GaAlO3 (space group Cm) was studied in DFT-PBEsol, where its lattice parameter a equals 12.02 Å, its b-axis length equals 2.978 Å, its unit cell dimension c equals 5.732 Å, its ρ equals 4.825 g cm⁻³, its mean NN distance equals 1.825 Å and its angle between the a and c axes of the conventional cell equals 103.9 deg.
Within DFT-PBE, ordered NiGe0.5Si0.5 (space group P2_1/m) is found to have a lattice parameter a of 5.296 Å, a b-axis length of 3.401 Å, a unit cell dimension c of 5.770 Å, a ρ of 6.970 g cm⁻³, a mean NN distance of 2.317 Å and an angle between the a and c axes of the conventional cell of 90.08 deg.
Within rev-vdW-DF2, a sheet of WTe2 (two layers, parallel, Te over Te) is found to have a lattice parameter a of 3.546 Å, a mean NN distance of 2.741 Å, an out-of-plane distance between the outermost atoms of 11.50 Å and a centre-to-centre interlayer spacing of 7.853 Å.
A two-dimensional (2D) nanosheet of PtSeTe (two layers, parallel, Te over Se) was studied in PBE+D3(BJ), where its lattice parameter a equals 3.848 Å, its mean NN distance equals 2.596 Å, its out-of-plane distance between the outermost atoms equals 9.056 Å and its centre-to-centre interlayer spacing equals 6.328 Å.
Within PBE+D3(BJ), a sheet of InGaO2 (two layers, turned 180°, O over O) is found to have a lattice parameter a of 3.251 Å, a mean NN distance of 2.038 Å, an out-of-plane distance between the outermost atoms of 11.60 Å and a centre-to-centre interlayer spacing of 7.362 Å.
LiCdB2 (space group P-6m2) (1 + 1 superlattice) was studied in DFT-PBEsol (remark: doubtful), where its lattice parameter a equals 4.156 Å and its mean nearest-neighbour (NN) distance of lithium for a coordination number of 3 equals 2.400 Å.
Within DFT-r2SCAN, cubic Laves phase SrPt2 is found to have a lattice parameter a of 7.828 Å, a ρ of 13.23 g cm⁻³, a mean NN distance of 2.927 Å and a mean nearest-neighbour (NN) distance of platinum for a coordination number of 6 of 2.768 Å. In the lab, it shows a = 7.777 Å (C15 Cu2Mg type) and a density of 13.65 g/cm³ (Cu2Mg type (C15)).
A two-dimensional (2D) nanosheet of MoTe2 (two layers, turned 180°, Te over Mo) was studied in rev-vdW-DF2, where its lattice parameter a equals 3.532 Å, its mean NN distance equals 2.729 Å, its out-of-plane distance between the outermost atoms equals 10.66 Å and its centre-to-centre interlayer spacing equals 7.033 Å.
A two-dimensional (2D) nanosheet of InS (two layers, turned 180°, S over a hollow) was studied in PBE+D3(BJ), where its lattice parameter a equals 3.864 Å, its mean NN distance equals 2.530 Å, its out-of-plane distance between the outermost atoms equals 13.19 Å and its centre-to-centre interlayer spacing equals 8.015 Å.
Within DFT-r2SCAN, Cr3Si-type Nb3Pt is found to have a lattice parameter a of 5.169 Å, a ρ of 11.40 g cm⁻³, a mean NN distance of 2.661 Å and a mean nearest-neighbour (NN) distance of platinum for a coordination number of 12 of 2.889 Å. As measured, it has a = 5.159 Å (W3O type (cP8), polycrystal, X-ray diffraction) and a density of 11.5 g/cm³.
A two-dimensional (2D) nanosheet of ZrS2 (two layers, turned 180°, S over Zr) was studied in PBE+D3(BJ), where its lattice parameter a equals 3.638 Å, its mean NN distance equals 2.557 Å, its out-of-plane distance between the outermost atoms equals 8.736 Å and its centre-to-centre interlayer spacing equals 5.817 Å.
Within DFT-r2SCAN, half-Heusler MgCuSn is found to have a lattice parameter a of 6.176 Å, a ρ of 5.823 g cm⁻³, a mean NN distance of 2.674 Å and a mean nearest-neighbour (NN) distance of tin for a coordination number of 4 of 2.674 Å. When it is measured, a = 6.22 Å.
Within PBE+D3(BJ), a two-dimensional (2D) nanosheet of CdCl2 (two layers, parallel, Cl over Cl) is found to have a lattice parameter a of 3.841 Å, a mean NN distance of 2.657 Å, an out-of-plane distance between the outermost atoms of 9.476 Å and a centre-to-centre interlayer spacing of 6.548 Å.
InBAl2Sb2P2 (space group Pmm2) was studied in DFT-PBEsol, where its lattice parameter a equals 3.941 Å, its b-axis length equals 8.093 Å, its unit cell dimension c equals 5.726 Å, its ρ equals 4.410 g cm⁻³, its mean NN distance equals 2.332 Å and its mean nearest-neighbour (NN) distance of phosphorus for a coordination number of 4 equals 2.387 Å.
Within PBE+D3(BJ), a two-dimensional (2D) nanosheet of WS2 is found to have a lattice parameter a of 3.159 Å, a mean NN distance of 2.411 Å and an out-of-plane distance between the outermost atoms of 3.152 Å.
A two-dimensional (2D) nanosheet of BiSbTe3 (two layers, turned 180°, Te over a deeper Te) was studied in PBE+D3(BJ), where its lattice parameter a equals 4.294 Å, its mean NN distance equals 3.054 Å, its out-of-plane distance between the outermost atoms equals 17.79 Å and its centre-to-centre interlayer spacing equals 10.29 Å.